Calculated properties

DD-PBE0 on HSE06 geometries predicts that Ti-site Fe in anatase TiO2 (charge -1, spin 5/2, about D2d symmetry, nucleus: Ti with 6 O at 1.90 to 2.00 Å, 3.03 Å from the atom with the most spin, mean of 4 alike) (remark: hardly checked against measurements for such a metal) has an isotropic part of the ⁴⁷Ti hyperfine tensor of -0.36 MHz and an anisotropic HFCC b(⁴⁷Ti) in A∥ = A_iso + 2b of -0.17 MHz.